Calculated properties

cubic MnNi₆Sn in Fm-3m | PBEsol+SOC | density of states within about 0.4 eV of the Fermi energy: 1.039 states/eV per atom | highest spin magnetic moment among all atomic sites: 3.320 μB | maximum on-site orbital magnetic moment (absolute value): 0.017 μB
orthorhombic Ag₃Au₄Bi in Pmma, neutral gold on the silver site (Au_Ag) (site 3 of 3), 32-atom cell, from the pure elements | DFT (PBEsol) (remark: doubtful: the cell, or its vacuum, may be too small for this result) | formation energy: 0.04 eV
CsCl-type TcV, cadmium on the technetium site (Cd_Tc), 1 in 16 | DFT (LDA) (remark: doubtful: it includes the strain energy of another functional's geometry) | substitutional energy: 2.17 eV
V5Se2S2 in C2/m, neutral S-on-Se antisite, 27-atom cell | DFT (r2SCAN) | average outward displacement of the defect's nearest neighbors: -0.038 Å | maximum atomic displacement in the host lattice: 0.087 Å
monoclinic Cd₂S₂Se₃Zn₃ in Cm, neutral zinc monovacancy (V_Zn) (next to 3 S and 1 Se), 30-atom cell | DFT (r2SCAN) | average outward displacement of the defect's nearest neighbors: 0.102 Å | maximum atomic displacement in the host lattice: 0.186 Å
InMnI3, (110) film, about 8 Å thick (on the ordered crystal's own axes) | DFT (PBEsol) (remark: not the ground state) | ionization potential: 5.68 eV
orthorhombic CrO₄W in Cmmm | DFT (r2SCAN) (remark: not the ground state) | a: 6.457 Å | unit cell dimension b: 6.705 Å | c-axis length: 2.913 Å | D_calc: 7.894 g/cm3 | mean nearest-neighbour distance: 1.940 Å | minimum atomic pair distance r_min: 1.904 Å
tetragonal CInY₂Zr in P4/mmm, silver on the indium site (Ag_In), 1 in 6 | DFT (PBEsol) | density of states within about 0.4 eV of the Fermi energy: 0.547 states/eV per atom
tetragonal CdSe₄TeZn₄ in I-4m2 | PET-OMAD-S (machine-learned potential) | C44: 31.75 GPa | isotropic Poisson ratio (VRH): 0.319 | polycrystalline longitudinal sound velocity: 3.991 km/s | transverse acoustic velocity vT in polycrystalline form: 2.058 km/s | Debye temperature derived from elastic moduli: 236.0 K
tetragonal Co₅FeGa₄ in P4/mmm, (1 1 0)-oriented surface, 6.0 Å film | DFT (PBEsol) | electron work function: 4.93 eV
CsGeBiBr6 in P312 | hybrid DFT (HSE06) | computed largest gap near EF: 3.514 eV | computed gap between the highest occupied and lowest unoccupied levels: 3.514 eV
trigonal Ge₅SiSn₆ in P3m1 | DFT (PBEsol) | density of states within about 0.4 eV of the Fermi energy: 0.201 states/eV per atom